Compound & Space group & Theory & Remark & Result & measured \\
\hline
Ag$_{3}$SeO$_{3}$F$_{3}$ & No. 146 & HSE06 hybrid DFT & - & ion-clamped dielectric constant 4.58; RI 2.14; double refraction 0.077; sub-gap reflectivity R 0.132; electronic polarizability 17.2 Å³ per formula unit & - \\
MnH10C8O12 & P-1 & r2SCAN+U+rVV10 and HSE06 & has imaginary modes & ion-clamped dielectric constant 2.85; RI 1.69; double refraction 0.406; sub-gap reflectivity R 0.065; electronic polarizability 26.0 Å³ per formula unit; maximum polar-mode LO frequency ω$_{LO}$ 3517 cm-1 & - \\
Ni$_2$WC$_8$N$_8$ & I4/mcm, tetragonal & r2SCAN meta-GGA & - & ion-clamped dielectric constant 3.25; phonon contribution to the static permittivity 0.13; RI 1.80; double refraction 0.078; sub-gap reflectivity R 0.082; electronic polarizability 38.2 Å³ per formula unit & - \\
BaSn(AsO4)2 & C2/m & r2SCAN meta-GGA & - & ion-clamped dielectric constant 3.05; phonon contribution to the static permittivity 9.34; RI 1.75; double refraction 0.034; sub-gap reflectivity R 0.074; electronic polarizability 17.7 Å³ per formula unit & - \\
Cd$_{4}$Be$_{3}$Si$_{3}$O$_{12}$Se & No. 218 & r2SCAN meta-GGA & - & ion-clamped dielectric constant 3.26; phonon contribution to the static permittivity 4.44; RI 1.80; double refraction 0.000; sub-gap reflectivity R 0.082; electronic polarizability 31.6 Å³ per formula unit & - \\
TaMo$_{2}$O$_{8}$ & No. 8 & HSE06 hybrid DFT & - & ion-clamped dielectric constant 4.09; RI 2.02; double refraction 0.213; sub-gap reflectivity R 0.114; electronic polarizability 21.4 Å³ per formula unit & - \\
Ba$_{2}$NiIrO$_{6}$ & No. 225 & r2SCAN+U and HSE06 & - & ion-clamped dielectric constant 5.85; phonon contribution to the static permittivity 12.7; RI 2.42; double refraction 0.000; sub-gap reflectivity R 0.172; electronic polarizability 19.3 Å³ per formula unit & - \\
Sn$_{6}$SiO$_{8}$ & No. 216 & HSE06 hybrid DFT & - & ion-clamped dielectric constant 4.81; RI 2.19; double refraction 0.000; sub-gap reflectivity R 0.140; electronic polarizability 37.1 Å³ per formula unit & - \\
RbAuI$_{3}$ & No. 12 & r2SCAN and r2SCAN+rVV10 & - & ion-clamped dielectric constant 8.91; phonon contribution to the static permittivity 4.63; RI 2.99; double refraction 1.374; sub-gap reflectivity R 0.248; electronic polarizability 34.4 Å³ per formula unit & - \\
BiNb$_{3}$(PO$_{4}$)$_{6}$ & No. 146 & HSE06 hybrid DFT & - & ion-clamped dielectric constant 3.20; RI 1.79; double refraction 0.032; sub-gap reflectivity R 0.080; electronic polarizability 50.2 Å³ per formula unit & - \\
BaNd2PdO5 & P4/mbm & HSE06 hybrid DFT & - & ion-clamped dielectric constant 4.74; RI 2.18; double refraction 0.081; sub-gap reflectivity R 0.137; electronic polarizability 17.9 Å³ per formula unit & - \\
LiSr$_{2}$CoN$_{2}$ & No. 136 & HSE06 hybrid DFT & - & ion-clamped dielectric constant 5.71; RI 2.39; double refraction 0.081; sub-gap reflectivity R 0.168; electronic polarizability 15.5 Å³ per formula unit & - \\
Zn3SnS2F6 & P-3m1 & HSE06 hybrid DFT & - & ion-clamped dielectric constant 3.14; RI 1.77; double refraction 0.108; sub-gap reflectivity R 0.078; electronic polarizability 18.0 Å³ per formula unit & - \\
In$_{2}$Se$_{5}$ & No. 12 & r2SCAN and r2SCAN+rVV10 & has imaginary modes & ion-clamped dielectric constant 9.37; RI 3.06; double refraction 1.058; sub-gap reflectivity R 0.257; electronic polarizability 33.5 Å³ per formula unit; maximum polar-mode LO frequency ω$_{LO}$ 258 cm-1 & - \\
Cs$_{4}$Cu$_{3}$F$_{10}$ & No. 5 & HSE06 hybrid DFT & - & ion-clamped dielectric constant 2.32; RI 1.52; double refraction 0.027; sub-gap reflectivity R 0.043; electronic polarizability 22.8 Å³ per formula unit & - \\
AgHgSBr & No. 51 & HSE06 hybrid DFT & - & ion-clamped dielectric constant 5.08; RI 2.25; double refraction 0.067; sub-gap reflectivity R 0.148; electronic polarizability 14.3 Å³ per formula unit & - \\
SeS2 & C2 & HSE06 hybrid DFT & - & ion-clamped dielectric constant 5.36; RI 2.31; double refraction 0.939; sub-gap reflectivity R 0.157; electronic polarizability 11.5 Å³ per formula unit & - \\
MgGaAlTe$_{2}$Se$_{2}$ & No. 5 & r2SCAN and r2SCAN+rVV10 & - & ion-clamped dielectric constant 6.30; phonon contribution to the static permittivity 2.64; RI 2.51; double refraction 0.041; sub-gap reflectivity R 0.185; electronic polarizability 30.5 Å³ per formula unit & - \\
Fe$_{2}$OF$_{3}$ & No. 38 & r2SCAN+U and HSE06 & - & ion-clamped dielectric constant 3.35; phonon contribution to the static permittivity 7.62; RI 1.83; double refraction 0.275; sub-gap reflectivity R 0.086; electronic polarizability 7.30 Å³ per formula unit & - \\
HgAs$_{2}$ & No. 164 & r2SCAN and r2SCAN+rVV10 & - & ion-clamped dielectric constant 12.7; phonon contribution to the static permittivity 0.07; RI 3.57; double refraction 0.371; sub-gap reflectivity R 0.316; electronic polarizability 15.3 Å³ per formula unit & - \\
LuCuS$_{2}$ & No. 62 & r2SCAN meta-GGA & - & ion-clamped dielectric constant 7.19; phonon contribution to the static permittivity 7.17; RI 2.68; double refraction 0.170; sub-gap reflectivity R 0.209; electronic polarizability 12.7 Å³ per formula unit & - \\
Mo$_{2}$OF$_{8}$ & No. 12 & r2SCAN+U+rVV10 and HSE06 & has imaginary modes & ion-clamped dielectric constant 3.54; RI 1.88; double refraction 0.907; sub-gap reflectivity R 0.094; electronic polarizability 17.9 Å³ per formula unit; maximum polar-mode LO frequency ω$_{LO}$ 770 cm-1 & - \\
FeVMoO$_{7}$ & No. 2 & HSE06 hybrid DFT & - & ion-clamped dielectric constant 4.00; RI 2.00; double refraction 0.141; sub-gap reflectivity R 0.111; electronic polarizability 17.2 Å³ per formula unit & - \\
CsLuCdTe$_{3}$ & No. 63 & r2SCAN and r2SCAN+rVV10 & - & ion-clamped dielectric constant 6.11; phonon contribution to the static permittivity 5.65; RI 2.47; double refraction 0.425; sub-gap reflectivity R 0.180; electronic polarizability 32.6 Å³ per formula unit & - \\
LuV$_{2}$O$_{6}$ & No. 2 & HSE06 hybrid DFT & - & ion-clamped dielectric constant 4.87; RI 2.21; double refraction 0.217; sub-gap reflectivity R 0.142; electronic polarizability 14.1 Å³ per formula unit & - \\
CsCl-type CsBr & - & r2SCAN and r2SCAN+rVV10 & - & ion-clamped dielectric constant 2.95; phonon contribution to the static permittivity 3.49; RI 1.72; double refraction 0.000; sub-gap reflectivity R 0.070; electronic polarizability 7.26 Å³ per formula unit & electronic permittivity = 2.78 (CsCl structure, 290 K), refractive index = 1.6971 (at 589 nm, 297 K) \\
PtP$_{2}$O$_{6}$F$_{2}$ & No. 147 & HSE06 hybrid DFT & - & ion-clamped dielectric constant 3.04; RI 1.74; double refraction 0.215; sub-gap reflectivity R 0.073; electronic polarizability 13.1 Å³ per formula unit & - \\
Nd$_{2}$WO$_{6}$ & No. 19 & r2SCAN meta-GGA & - & ion-clamped dielectric constant 4.36; phonon contribution to the static permittivity 13.8; RI 2.09; double refraction 0.034; sub-gap reflectivity R 0.124; electronic polarizability 16.2 Å³ per formula unit & - \\
Li$_{6}$UO$_{6}$ & No. 166 & r2SCAN meta-GGA & - & ion-clamped dielectric constant 3.04; phonon contribution to the static permittivity 3.59; RI 1.74; double refraction 0.065; sub-gap reflectivity R 0.073; electronic polarizability 14.4 Å³ per formula unit & - \\
scheelite-type LiYbF$_{4}$ & - & HSE06 hybrid DFT & - & ion-clamped dielectric constant 2.22; RI 1.49; double refraction 0.029; sub-gap reflectivity R 0.039; electronic polarizability 4.76 Å³ per formula unit & - \\
BaMn$_{3}$(PO$_{4}$)$_{3}$ & No. 74 & HSE06 hybrid DFT & - & ion-clamped dielectric constant 3.27; RI 1.81; double refraction 0.188; sub-gap reflectivity R 0.083; electronic polarizability 25.2 Å³ per formula unit & - \\
AuAsO$_{4}$ & No. 82 & HSE06 hybrid DFT & - & ion-clamped dielectric constant 4.14; RI 2.03; double refraction 0.444; sub-gap reflectivity R 0.116; electronic polarizability 9.94 Å³ per formula unit & - \\